## Ru [P6₃/mmc, No. 194], step edge parallel to [1̄21̄0] between (101̄0) terraces, vicinal surface: (202̄1), unreconstructed, step height: one layer, terrace width: 8.5 Å, terrace termination: short d_12, edge termination: lowest PBEsol energy, min. CN: 8 (Ru)
DFT-PBEsol results
remark: such dipoles came out smaller than the few measured ones
step dipole moment per period (positive if it lowers the work function): -0.043 D

## Ir [Fm-3m], open step along [11-2] on the (111) surface, unreconstructed, one layer high, from the vicinal (354) surface with terraces 10.8 Å wide
r²SCAN+rVV10 on rescaled PBEsol geometries results
remark: such dipoles came out smaller than the few measured ones
step dipole moment per period (positive if it lowers the work function): 0.374 D

## CoSi₂, A-type step on the (111) surface, fluorite structure, unreconstructed, full Si-Co-Si trilayer termination, stoichiometric single-layer step on vicinal (112), terrace width 8.7 Å, second most stable edge in PBEsol at midpoint chemical potentials, lowest-coordinated edge atom 5-fold Si
LDA on rescaled PBEsol geometries results
remark: such dipoles came out smaller than the few measured ones
step dipole moment per period (positive if it lowers the work function): 0.186 D

## AlNi [Pm3̄m, No. 221], step edge parallel to [11̄1] between (110) terraces, one atomic layer in height, derived from (3 2 1̄) without reconstruction, steps separated by terraces of width 5.8 Å
r²SCAN+rVV10 on rescaled PBEsol geometries results
remark: such dipoles came out smaller than the few measured ones
step dipole moment per period (positive if it lowers the work function): 0.186 D

## Al [Fm3̄m, No. 225], step edge parallel to [010] between (100) terraces, one atomic layer in height, derived from (301) without reconstruction, steps separated by terraces of width 6.0 Å
r²SCAN+rVV10 on rescaled PBEsol geometries results
remark: rough, as it depends on the slab's thickness; such dipoles came out smaller than the few measured ones
step dipole moment per period (positive if it lowers the work function): 0.052 D

## Mo [Im3̄m, No. 229], step edge parallel to [11̄1] between (110) terraces, one atomic layer in height, derived from (4 3 1̄) without reconstruction, steps separated by terraces of width 8.9 Å
r²SCAN+rVV10 on rescaled PBEsol geometries results
remark: such dipoles came out smaller than the few measured ones
step dipole moment per period (positive if it lowers the work function): 0.173 D

## WSi₂, step edge parallel to [11̄0] between (110) terraces, C11b structure, unreconstructed, one layer high, from the vicinal (2 2 -1) surface with terraces 15.6 Å wide, third lowest-energy edge termination in PBEsol at midway chemical potentials, whose least coordinated atom is W with 5 neighbours, with 1 fewer Si atom per period than the crystal and its terraces would have
RPBE on rescaled PBEsol geometries results
remark: such dipoles came out smaller than the few measured ones
step dipole moment per period (positive if it lowers the work function): 0.416 D

## Co [P6₃/mmc, No. 194], open ledge with line direction [11̄00] on the (0001)-oriented surface, non-reconstructed (112̄6) vicinal with single-height steps separating terraces of width 3.7 Å, per-step average over the alternating pair
LDA on rescaled PBEsol geometries results
remark: such dipoles came out smaller than the few measured ones
step dipole moment per period (positive if it lowers the work function): 0.313 D

## MoSi₂, step edge parallel to [11̄0] between (110) terraces, C11b structure, unreconstructed, one layer high, from the vicinal (1 1 -1) surface with terraces 7.8 Å wide, second lowest-energy edge termination in PBEsol at midway chemical potentials, whose least coordinated atom is Si with 5 neighbours, stoichiometric
r²SCAN+rVV10 on rescaled PBEsol geometries results
remark: such dipoles came out smaller than the few measured ones
step dipole moment per period (positive if it lowers the work function): -0.333 D

## W [Im3̄m, No. 229], step edge parallel to [11̄1] between (110) terraces, one atomic layer in height, derived from (5 4 1̄) without reconstruction, steps separated by terraces of width 11.6 Å
r²SCAN+rVV10 on rescaled PBEsol geometries results
remark: such dipoles came out smaller than the few measured ones
step dipole moment per period (positive if it lowers the work function): 0.191 D

## NiSi₂, open ledge with line direction [112̄] on the (111)-oriented surface, fluorite structure, unreconstructed, terrace ending in a whole Si-Ni-Si layer, one layer high, from the vicinal (021) surface with terraces 3.8 Å wide, second lowest-energy edge termination in PBEsol at midway chemical potentials, whose least coordinated atom is Ni with 4 neighbours, with 1 fewer Si atom per period than the crystal and its terraces would have
DFT-PBEsol results
remark: rough, as it depends on the slab's thickness; such dipoles came out smaller than the few measured ones
step dipole moment per period (positive if it lowers the work function): 0.052 D

## Cu [Fm3̄m, No. 225], step edge parallel to [010] between (100) terraces, one atomic layer in height, derived from (501) without reconstruction, steps separated by terraces of width 8.9 Å
RPBE on rescaled PBEsol geometries results
remark: such dipoles came out smaller than the few measured ones
step dipole moment per period (positive if it lowers the work function): 0.099 D

## ScAl₃, close-packed B-type step (triangular microfacet) on the (111) surface, L12 structure, unreconstructed, one layer high, from the vicinal (221) surface with terraces 8.3 Å wide, second lowest-energy edge termination in PBEsol at midway chemical potentials, whose least coordinated atom is Al with 7 neighbours, with 0.33 fewer Sc atoms per period than the crystal and its terraces would have
LDA on rescaled PBEsol geometries results
remark: such dipoles came out smaller than the few measured ones
step dipole moment per period (positive if it lowers the work function): 0.283 D

## AlRu [Pm3̄m, No. 221], step along [010] on the Al-terminated (100) surface, (401) vicinal model, 11.9 Å terrace width, non-reconstructed one-layer step, energetically preferred edge termination in PBEsol halfway between the chemical potential limits, 6-coordinate Al as its lowest-coordinated atom, aluminum surplus of 0.5 atoms per edge repeat referenced to crystal and terraces
RPBE on rescaled PBEsol geometries results
remark: such dipoles came out smaller than the few measured ones
step dipole moment per period (positive if it lowers the work function): -0.473 D

## Ti [P6₃/mmc, No. 194], alternating A- and B-type close-packed steps on the (0001) surface, non-reconstructed (011̄6) vicinal with single-height steps separating terraces of width 7.5 Å, per-step average over the alternating pair
DFT-PBEsol results
remark: such dipoles came out smaller than the few measured ones
step dipole moment per period (positive if it lowers the work function): 0.355 D

## Ag [Fm-3m], step along [1-10] on the (110) surface, unreconstructed, one layer high, from the vicinal (7 7 -1) surface with terraces 14.2 Å wide
LDA on rescaled PBEsol geometries results
remark: rough, as it depends on the slab's thickness; such dipoles came out smaller than the few measured ones
step dipole moment per period (positive if it lowers the work function): 0.005 D

## Rh [Fm3̄m, No. 225], open ledge with line direction [112̄] on the (111)-oriented surface, one atomic layer in height, derived from (354) without reconstruction, steps separated by terraces of width 10.7 Å
r²SCAN+rVV10 on rescaled PBEsol geometries results
remark: run without spin, though a magnetic state lies lower; such dipoles came out smaller than the few measured ones
step dipole moment per period (positive if it lowers the work function): 0.379 D

## TiN [Fm3̄m, No. 225], [112̄]-oriented open step on the nitrogen-terminated (111) face, unreconstructed, one layer high, from the vicinal (375) surface with terraces 7.4 Å wide, second lowest-energy edge termination in PBEsol at midway chemical potentials, whose least coordinated atom is N with 2 neighbours, stoichiometric
RPBE on rescaled PBEsol geometries results
remark: such dipoles came out smaller than the few measured ones
step dipole moment per period (positive if it lowers the work function): 0.769 D